GeSb₄STe₆ [P3̄m1] / vdW-DF3-opt1 / cell volume per atom 29.9 A^3/atom
TaSn [P6₃/mmc] / PET-OMAD-S (machine-learned potential) (remark: without LO-TO splitting) / top zone-centre optical mode 240 cm-1
GeSn₈C [R3m] / DFT-PBEsol / formation energy 0.38 eV atom⁻¹
FeRhAl₂ [P4/mmm], using the FeCoAl₂ cell parameters / SCAN+rVV10 / electronic density of states near the Fermi level (within about 0.2 eV) 0.411 states/eV per atom / mean magnitude of the group velocity on the Fermi surface 4.867 10⁵ m/s / near-EF spin polarization -43.13 % / maximum local spin moment 0.294 μB
MnTiF6 [P-1], -3% biaxial strain in the (010) plane, other dimensions held / HSE12s / maximum local spin moment 4.444 μB
C₁₄H₁₀Cl₄FeO₂S₇ [P1̄], 4 GPa / rev-vdW-DF2+U / calculated E_gap 0.41 eV
PtNi2Cd4 [R-3m] / DFT-r2SCAN / cell volume per atom 19.0 A^3/atom
Sn3S4Te2 [P3m1], on the lattice of Zr3S4Te2 / rev-vdW-DF2 / electronic density of states near the Fermi level (within about 0.2 eV) 0.391 states/eV per atom
C14 Laves phase TaCo₂, ε = +4.5% along [112̄0], all other strain components zero / EAM (force field) / elastic strain energy 20.93 meV per atom / axial stress under uniaxial loading (tensile positive) 10.74 GPa
TiSiC2 [P63mc], -0.75% uniaxial strain along [11-20] / DFT-r2SCAN (remark: doubtful) / electron band mass 0.68 m₀
Nb₃Pd₄Si₄ [Immm] / r2SCAN+rVV10 / electronic density of states near the Fermi level (within about 0.4 eV) 0.536 states/eV per atom
Zn₄SSe₂Te [Pmm2], 1 GPa / DFT-PBEsol / lowest optical phonon frequency at Γ (imaginary shown as negative) 56.46 cm-1